InP (F-43m), Ni on In's site at the In core of the 90° Shockley partial, Burgers vector 1/6⟨112⟩, line along ⟨110⟩, glide plane (111), core structure: glide set, with the double-period reconstruction, one defect per 16.7 Å of line
functional: DFT-r2SCAN
nearest-neighbor distance of Ni at the dislocation core, charge state +2: 2.20 Å
Löwdin charge on Ni at the dislocation core in charge state +2: 0.64 e
Hirshfeld magnetic moment of Ni at the dislocation core in charge state +2: 0.73 μ_B
separation between the most favourable binding site and the centre of the dislocation core in charge state +2: 1.2 Å
percentage excess in Voronoi volume, in the pristine core, at its preferred site in charge state +2: 4.5 %

interstitial Ni in amorphous As₂Se₃, charge state q = +2, lowest-energy site per supercell, averaged over supercells
functional: DFT-r2SCAN
remark: this method missed its lab check; a learned potential made the glass; the guest binds to a flaw of the glass in some cells
first-neighbour distance of the Ni atom: 2.33 Å

gallium phosphide (GaP) (F-43m), interstitial Ni at the P core of the Lomer edge dislocation, Burgers vector 1/2⟨110⟩, line along ⟨110⟩, glide plane (001), core structure: 5/7 ring, one defect per 15.4 Å of line
functional: DFT-r2SCAN
remark: the crystal between the cell's cores is strongly sheared
nearest-neighbor distance of Ni at the dislocation core, charge state 0: 2.23 Å
Löwdin charge on Ni at the dislocation core in charge state 0: 0.54 e
separation between the most favourable binding site and the centre of the dislocation core in charge state 0: 3.3 Å
percentage excess in Voronoi volume, in the pristine core, at its preferred site in charge state 0: 12.5 %

interstitial Ni in amorphous AlN, charge state q = +1, lowest-energy site per supercell, averaged over supercells
functional: DFT-r2SCAN
remark: this method missed its lab check; a learned potential made the glass
first-neighbour distance of the Ni atom: 1.82 Å